Calculated properties

Calculations on the gas-phase dissociation (SiF3)2O → SiF3OSiF2 + F (parent molecule: hexafluorodisiloxane) with PBE0-D3(BJ)//ωB97X-D3(BJ) (remark: not checked against measurements) yield a bond dissociation energy at 0 K of 6.75 eV. With r2SCAN molecular dynamics, we obtain for one impact of a neutral 48 eV Ar atom on (0001) plane of graphite (incident along the normal, aimed at a point 0.1 Å from the highest C atom, on a line that passes 0.10 Å from C at the top and 1.36 Å from C at the top, slab at 0 K) (remark: not checked against measurements; one trajectory, not a mean) a kinetic energy of the reflected Ar of 5.71 eV, a share of its energy that the reflected Ar keeps of 11.9 %, an exit angle of the reflected Ar (from the normal) of 3 degrees and a scattering angle of the reflected Ar (from its incident direction) of 177 degrees. Calculations on a Zn atom (bonded to 5 O; 3.58 Å from the defect) at interstitial H (charge -1; as a hydroxyl; nearest metals Zn at 2.5 Å, In at 2.6 Å, In at 2.6 Å, Zn at 2.9 Å and Ga at 3.0 Å) in amorphous In-Ga-Zn oxide (In:Ga:Zn = 2:2:1) with DFT (r2SCAN) (remark: such values missed their lab check; a learned potential made the glass; metals trap two of the electrons, and in HSE06 such forms are almost never as stable as charge +1; includes a lasting rearrangement of the glass; the sign means little, as η is near 1) yield a quadrupole coupling C_Q of ⁶⁷Zn of -19.6 MHz and a field-gradient asymmetry η of 0.93. Calculations on the gas-phase reaction AsH2(OtBu) → AsH2 + OtBu with a collision-limit estimate on PBE0-D3(BJ) (remark: not checked against measurements) yield a log10 of an upper bound on the high-pressure rate constant in s⁻¹ (200 °C) of -10.3, a log10 of an upper bound on the high-pressure rate constant in s⁻¹ (300 °C) of -5.3 and a log10 of an upper bound on the high-pressure rate constant in s⁻¹ (400 °C) of -1.7. With r2SCAN-D4//ωB97X-D3(BJ), we obtain for the gas-phase electron-impact dissociative ionization CuCl(N₂) + e⁻ → N₂⁺ + CuCl + 2e⁻ (remark: not checked against measurements) a thermochemical threshold energy at 0 K of 17.01 eV. Calculations on the gas-phase dissociative ionization e⁻ + TiCpF2 → TiCpF + F⁺ + 2 e⁻ with ωB97M-V//ωB97X-D3(BJ) (remark: not checked against measurements) yield a thermochemical threshold energy at 0 K of 23.54 eV. Calculations on tetragonal (P42/nmc) ZrO₂:Ni with Ni at a cation-site fraction of 9.38% and compensating V_O at an O-site fraction of 4.69% (stress-free, Zr₂₉Ni₃O₆₁ SQS supercell, one configuration) with hybrid DFT (HSE06) (remark: not checked against measurements; the tetragonal cell is distorted, and is tetragonal only on average) yield a shortest edge of the pseudocubic cell of 5.069 Å, a middle edge of the pseudocubic cell of 5.103 Å and a longest edge of the pseudocubic cell of 5.115 Å. Calculations on the reaction Ru(Me-amd)2* + H* → Ru(Me-amd)* + HMe-amd* on Al-terminated RuAl(100) (HMe-amd: N,N'-dimethylacetamidine, Me-amd: N,N'-dimethylacetamidinate) with harmonic transition-state theory on RPBE//rev-vdW-DF2 (remark: only an estimate, as no saddle converged) yield a log10 of the forward rate constant in s⁻¹ (200 °C, per site at unit coverages) of -7.1, a log10 of the forward rate constant in s⁻¹ (300 °C, per site at unit coverages) of -3.4, a log10 of the forward rate constant in s⁻¹ (400 °C, per site at unit coverages) of -0.9 and a log10 of the backward rate constant in s⁻¹ (300 °C, per site at unit coverages) of 1.2.